DFT results

At the ωB97M-V//r2SCAN+rVV10 level, SiCl4 on Ge(110) terminated by one H atom per surface Ge atom (associative (non-dissociative) adsorption at 0.74 nm⁻²) (remark: not checked against measurements) shows an adsorption energy (negative if bound) of -0.36 eV.
According to CCSD(T)-corrected RPA+rSE//r2SCAN+rVV10, SiMe3Cl adsorbed on α-quartz SiO2(0001) with 9.7 geminal silanols per nm² (associative (non-dissociative) adsorption at 0.70 nm⁻²) (remark: not checked against measurements) has an adsorption energy (negative if bound) of -0.31 eV.
According to vdW-DF2, NF3 adsorbed on Mo(110), with half a layer of O in threefold hollows (2×1) (coverage 0.89 per nm², intact) (remark: not checked against measurements; at best metastable, as a reacted form is lower in r2SCAN+rVV10) has an adsorption energy (negative if bound) of -0.20 eV.
At the r2SCAN+rVV10 level, atomic H adsorbed on hydroxylated rutile SnO2(110), with 4.7 terminal OH and 4.7 bridging OH per nm² (0.78/nm² coverage) (remark: not checked against measurements; a self-trapped state could be lower; the gap nearly closes, so it's sensitive to the cell and method; depends on the slab's thickness; a bond of the surface opens) shows an adsorption energy (negative if bound) of -2.48 eV and an adsorption energy using one-half the total energy of free H2 as the zero of -0.15 eV.
At the ωB97M-V//r2SCAN+rVV10 level, BuOH adsorbed on bare Cu2O(111) (associative (non-dissociative) adsorption at 0.81 nm⁻²) shows an adsorption energy (negative if bound) of -1.68 eV.
According to RPBE//rev-vdW-DF2, N(CH3)3* on AlCl-precovered Rh(111), 9.9 AlCl nm⁻² (surface cell area 1.01 nm²) (remark: the same calculation in rev-vdW-DF2 missed its lab check on clean surfaces) has an adsorption energy E_ads (negative = bound) of 0.16 eV.
According to rev-vdW-DF2//r2SCAN+rVV10, TiCl4 on amorphous HfO2 with fluorine at 6.7 per nm² (associative (non-dissociative) adsorption at 0.84 nm⁻²) (remark: not checked against measurements; one small patch, and a learned potential made the glass; the surface is metastable, as it has a lower form; a bond of the surface opens) has an adsorption energy (negative if bound) of -0.85 eV.
At the optB88-vdW//rev-vdW-DF2 level, cyclo-[CH2CH2CH2CHCH] on Al-terminated RuAl(100) (remark: the same calculation in rev-vdW-DF2 missed its lab check) shows an adsorption energy E_ads (negative = bound) of -1.14 eV and an E_f (vs. CH4(g), H2(g)) of 3.66 eV.
According to r2SCAN+rVV10//rev-vdW-DF2, cyclo[C(CH2)CHCHCHCH] adsorbed on Al/Sc-terminated Al3Sc(111) precovered with 12.1 N per nm² (1.16 nm² cell) (remark: the same calculation in rev-vdW-DF2 missed its lab check on clean surfaces; the surface itself rearranges; the layer rearranges into a lower form than its reference; the layer has a lower arrangement that the search missed; may include a further rebuilding of the surface) has an adsorption energy E_ads (negative = bound) of -3.78 eV and a ΔE_ads relative to the clean surface (positive = weaker adsorption) of -1.16 eV.
According to ωB97M-V//r2SCAN+rVV10, the Cl adatom on β-Si3N4(10-10) bearing 4.5 NH2 and 4.5 NH groups per nm² (0.76/nm² coverage) (remark: not checked against measurements) has an adsorption energy (negative if bound) of -0.82 eV and an adsorption energy using one-half the total energy of free Cl2 as the zero of 0.43 eV.
At the rev-vdW-DF2 level, cyclo[CH2CH2CH2CHCH] adsorbate on the Si-terminated PtSi(011) facet (axes b < a < c) (remark: this method missed its lab check) shows an adsorption energy E_ads (negative = bound) of -1.84 eV and an E_f (vs. CH4(g), H2(g)) of 2.97 eV.
According to rev-vdW-DF2//r2SCAN+rVV10, AlMe2(OiPr) adsorbed on Si0.5Ge0.5(100), with OH on each dimer's Si and H on its Ge, on alternate sides of the row (associative (non-dissociative) adsorption at 0.82 nm⁻²) (remark: not checked against measurements; one random arrangement of the alloy; counts from the monomer, though the vapour can be largely dimers; at best metastable, as a reacted form is lower in r2SCAN+rVV10) has an adsorption energy (negative if bound) of -1.31 eV.
According to rev-vdW-DF2//r2SCAN+rVV10, InEt3 adsorbed on amorphous InGaZnO4 with 6.9 OH per nm² (associative (non-dissociative) adsorption at 0.86 nm⁻²) (remark: not checked against measurements; one small patch, and a learned potential made the glass; the surface is metastable, as it has a lower form) has an adsorption energy (negative if bound) of -1.24 eV.
According to r2SCAN+rVV10, ZrCp(NMe2)3 adsorbed on bare Si(100), with buckled dimers (p(2×2)) (associative (non-dissociative) adsorption at 0.85 nm⁻²) (remark: this method missed its lab check; partly dissociated, with a bond stretched by over 18%) has an adsorption energy (negative if bound) of -3.61 eV.
At the RPBE-D3//r2SCAN+rVV10 level, Ta(NMe2)5 adsorbed on bare AlN(10-10) (coverage 0.59 per nm², intact) (remark: not checked against measurements; partly dissociated, with a bond stretched by over 18%; at best metastable, as a reacted form is lower in r2SCAN+rVV10) shows an adsorption energy (negative if bound) of -2.90 eV.
According to rev-vdW-DF2//r2SCAN+rVV10, BCl3 adsorbed on GaN(0001) with NH2 on 3/4 of the top Ga atoms and NH3 on the remaining 1/4 (associative (non-dissociative) adsorption at 0.95 nm⁻²) (remark: not checked against measurements; the slab has an unscreened polarization field) has an adsorption energy (negative if bound) of -0.86 eV.